1. Mg at the Σ9 (221)[1-10] symmetric tilt grain boundary in bcc Mo, one solute atom per 0.89 nm²: GGA-PBEsol (remark: only its sign in r2SCAN was checked against measurements) Rice-Wang change in the work of separation per solute atom (negative if embrittling) (solute left where the cleavage finds it) -0.62 eV
2. gas-phase reaction Ru(EtCp)Et(CO)2 + SiH4 → Ru(EtCp)H(CO)2 + SiH3Et: CCSD(T)//PBE0-D3(BJ) (remark: not checked against measurements; oxidative addition wasn't searched) activation enthalpy at 298 K (one step, from separated reactants) 311.1 kJ/mol
3. amorphous In-Ga-Zn-O (In:Ga:Zn = 2:1:1), In atom (neighbours O at 2.16, 2.21, 2.22, 2.24, 2.25 and 2.29 Å; nearest metal Ga at 3.13 Å; 4.91 Å from the defect) at an O vacancy (charge +1; the missing O was bonded to 1 In, 1 Ga and 1 Zn; nearest metals Zn at 1.7 Å, Ga at 2.0 Å, In at 2.2 Å, Ga at 2.8 Å and Zn at 3.5 Å): LAK on r2SCAN geometries (remark: a learned potential made the glass; it may ionize in a larger cell; this form is never the stable one in HSE06) net s spin on the atom (in its PAW sphere) 0.001 electrons, net p spin on the atom (in its PAW sphere) 0.001 electrons, net d spin on the atom (in its PAW sphere) 0.001 electrons
4. a 4-atom Rh cluster on bare θ-TaN(0001), ending in Ta, lowest heaped or upright form: GGA-PBEsol shortest Rh-Rh distance within the cluster 2.53 Å, shortest distance to a surface Ta atom 2.52 Å, net Bader charge on the cluster -2.06 e, net Hirshfeld spin moment on the cluster 0.0 μB, adhesion energy against the free cluster frozen in this shape (positive if bound) 14.74 eV
5. C_Ni substitutional defect in the first atomic layer of the Ni-terminated δ-Ni2Si(100) surface, carbon atom shifts off its nominal site on relaxing, crystal axes b < a < c: rev-vdW-DF2 height of C above the clean surface's top atoms -0.38 Å, displacement of C from the lattice site 0.94 Å, distance from C to the nearest Si 1.88 Å, distance from C to the nearest Ni 1.99 Å, Bader charge of C -1.69 e, largest displacement of a host atom 0.69 Å
6. α-cristobalite SiO2(101) surface with 4.9 single silanol groups per nm², I atom (in HHfI2S; bonded to Hf; one of 2 alike) of the adsorbed product of the step O-HfI3* + H2S → O-HfI2(SH)* + HI (earlier: HfI4 binds at O-H and loses I as HI), θ = 0.61 nm⁻²: r2SCAN ΔSCF on r2SCAN+rVV10 geometries (remark: its lab check passed, but had no case like this; the product may have lower forms) core-level I 3d5/2 binding energy (from the vacuum level of the adsorbate-free surface, calibrated to one measured line) 625.19 eV
7. gaseous ZrOCl2⁺, doublet, cation of: dichlorooxozirconium: ωB97X-D3(BJ) zero-point energy 0.125 eV
8. α-Al2O3 (surface orientation (0001), no adsorbates), ordered monolayer of the amine C6H7N (R-NH2 → RNH2*, R = phenyl), 5.11 molecules/nm², 2 per cell: rev-vdW-DF2 (remark: this kind of calculation missed its lab check; such tilts were far too large) mean tilt of the tails from the surface normal 38.5 degrees